β-silicon nitride (space group P6$_3$/m, hexagonal), V$_\text{N}$-Si$_\text{N}$ pair, at N sites with 3 Si neighbors (average 1.73 Å) and 3 Si neighbors (average 1.74 Å), spin moment 1 μB in the +1 charge state and 0 μB in the 0 charge state, with the +1 charge state in a metastable structure | DD-r²SCAN | (+/0) defect level above the top of the valence band 2.06 eV | (+/0) defect level below the bottom of the conduction band 4.90 eV
Rh on W's site in free-standing monolayer 2H-WSe2 | dielectric-dependent range-separated hybrid r²SCAN (remark: such values missed their lab check) | (2+/+) defect level above the top of the valence band -0.02 eV | (2+/+) defect level below the bottom of the conduction band 2.60 eV | vacuum-aligned ε(+2/+1) -5.79 eV | (+/0) defect level above the top of the valence band 0.85 eV | (+/0) defect level below the bottom of the conduction band 1.73 eV | vacuum-aligned ε(+1/0) -4.92 eV
wurtzite AlN (space group P63mc), Sn on Al's site | DD-RSH-CAM (remark: this method missed its lab check) | (+/-) defect level above the top of the valence band 5.16 eV | (+/-) defect level below the bottom of the conduction band 1.23 eV
alpha-gallium oxide, W$_\text{i}$ | hybrid DFT (HSE06) (remark: a lower state may be missing; spin-orbit coupling matters here, and is left out; less sure for a partly filled d or f shell; an unsure finite-size correction; the host's gap may be too narrow; this method missed its lab check) | (6+/5+) defect level above the top of the valence band 2.11 eV | (6+/5+) defect level below the bottom of the conduction band 2.53 eV
monoclinic ZrO2 (space group P21/c), Os on Zr's site, net spin 3 μB at charge +1 and 2 μB at charge 0 | hybrid DFT (HSE06) | (+/0) defect level above the top of the valence band 2.77 eV | (+/0) defect level below the bottom of the conduction band 2.52 eV
Pt-site Rh in free-standing 1T-PtSe$_2$ single layer | rev-vdW-DF2 (remark: such values missed their lab check) | (+/0) defect level above the top of the valence band -0.25 eV | (+/0) defect level below the bottom of the conduction band 1.56 eV | vacuum-aligned ε(+1/0) -6.11 eV | (0/-) defect level above the top of the valence band 0.49 eV | (0/-) defect level below the bottom of the conduction band 0.81 eV | vacuum-aligned ε(0/-1) -5.37 eV
substitutional defect Cu_W in an unsupported 2H-WS$_2$ sheet one monolayer thick | rev-vdW-DF2 (remark: such values missed their lab check) | (-/2-) defect level above the top of the valence band 2.15 eV | (-/2-) defect level below the bottom of the conduction band -0.28 eV | vacuum-aligned ε(-1/-2) -3.78 eV
hexagonal indium nitride, O$_\text{i}$ | r²SCAN with HSE06 band edges (remark: an unsure finite-size correction; a charge may not be stable; a lower state may be missing; this method missed its lab check) | (2+/+) defect level above the top of the valence band 0.11 eV | (2+/+) defect level below the bottom of the conduction band 0.57 eV
arsenic triselenide (space group C2/m, monoclinic), Mo$_\text{As}$, at the 4i position with 6 Se nearest neighbours at 2.68 Å on average | DD-RSH-CAM (remark: less sure for a partly filled d or f shell; this method missed its lab check) | (+/0) defect level above the top of the valence band 0.16 eV | (+/0) defect level below the bottom of the conduction band 0.77 eV
N on O's site in amorphous In-Zn oxide (In:Zn = 1:3), at an O site originally bonded to Zn at 1.92 Å, Zn at 1.96 Å, Zn at 1.99 Å, Zn at 2.02 Å | DFT (r2SCAN) (remark: a learned potential made the glass; not checked against measurements, and a related check on crystals missed; one site in one model; in a larger cell the conduction band may take its electrons) | (+/-) defect level above the top of the valence band 0.92 eV
S-site Se in free-standing 1T-HfS$_2$ single layer | r²SCAN+rVV10 + spin-orbit coupling (remark: such values missed their lab check) | (2+/0) defect level above the top of the valence band -0.61 eV | (2+/0) defect level below the bottom of the conduction band 2.18 eV | vacuum-aligned ε(+2/0) -7.25 eV
PZT 50/50 (space group R3m, rhombohedral), Ga$_\text{Pb}$, site 3a, first coordination shell 9 × O, average site–O distance 2.77 Å | hybrid DFT (HSE06) (remark: the host's gap is unsure; not checked against measurements) | (+/-) defect level above the top of the valence band 2.41 eV | (+/-) defect level below the bottom of the conduction band 1.52 eV
α-quartz silica, Bi$_\text{Si}$, overall spin moment 0 μB when the defect charge is +1, 1 μB when it is 0 | DFT (r2SCAN) (remark: this method missed its lab check) | (+/0) defect level above the top of the valence band 1.23 eV | (+/0) defect level below the bottom of the conduction band 5.38 eV
molybdenite (molybdenum disulfide) (space group P6$_3$/mmc, hexagonal), Li$_\text{Mo}$ | DD-RSH-CAM | (0/-) defect level above the top of the valence band 0.15 eV | (0/-) defect level below the bottom of the conduction band 1.31 eV
free-standing 2H-MoSe$_2$ monolayer with an adsorbed Ag atom | r²SCAN+rVV10 (remark: such values missed their lab check) | (+/0) defect level above the top of the valence band 0.71 eV | (+/0) defect level below the bottom of the conduction band 0.86 eV | vacuum-aligned ε(+1/0) -4.87 eV | (0/-) defect level above the top of the valence band 1.79 eV | (0/-) defect level below the bottom of the conduction band -0.22 eV | vacuum-aligned ε(0/-1) -3.79 eV
monoclinic hafnium oxide, Os$_\text{Hf}$, overall spin moment 2 μB when the defect charge is +2, 3 μB when it is +1 | DFT (r2SCAN) (remark: this method missed its lab check) | (2+/+) defect level above the top of the valence band 0.87 eV | (2+/+) defect level below the bottom of the conduction band 3.72 eV